First-principles data

With ωB97M-V//ωB97X-D3(BJ), we obtain for the gas-phase dissociation ZnMe(NEtMe)⁺ → Zn(NEtMe)⁺ + CH3 (remark: not checked against measurements) a dissociation energy at 0 K of 3.22 eV.